First-principles data

| compound | symmetry | theory | formation energy from the elements [eV atom⁻¹] |
|---|---|---|---|
| molybdenum dinitride | P63/mmc | r²SCAN | -0.41 |
| Y2MnTe4 | R-3m | r²SCAN+rVV10 | -1.27 |
| Ir3SbO8 | Immm | r²SCAN | -1.06 |
| Bi2MnSnS6 | P42/nnm | r²SCAN+rVV10 | -0.47 |
| NaMoSi2O6 | C2/c | r²SCAN | -2.59 |
| Nb3In6Si | Cm | r²SCAN | -0.17 |
| In2N | P-3m1 | r²SCAN | 0.19 |
| Hf2O3Se | P21/m | r²SCAN+rVV10 | -3.23 |
| SiNCl | Pca21 | r²SCAN | -1.37 |
| MgGa2O2 | C2/m | r²SCAN | -1.56 |
| CsFeO2 | Pnma | HSE | -1.75 |
| Ni2AlZr2N5 | C2/m | r²SCAN | -1.09 |
| Fe2Al2Si3 | P-1 | r²SCAN | -0.19 |
| Mn2CoSi3 | P3 | r²SCAN | -0.37 |
| TaIr | Pmma | r²SCAN | -0.61 |
| Sr2LaTaO6 | P-1 | r²SCAN | -3.37 |
| Fe2GeO5 | Cc | r²SCAN | -1.68 |
| Sr2HgTl | Fm-3m | r²SCAN+rVV10 | -0.56 |
| WBi | P4/nmm | r²SCAN+rVV10 | 0.06 |
| FeCN3H6Se2 | P-1 | r²SCAN+rVV10 | -0.33 |
| Sc4Pt4BiSb3 | P-43m | r²SCAN | -1.24 |
| lithium gallium hydride | Pnma | r²SCAN | -0.13 |
| Na2Mg3Pb2 | P42/mcm | r²SCAN | -0.21 |
| LaMo2O6 | P21 | r²SCAN+U | -2.53 |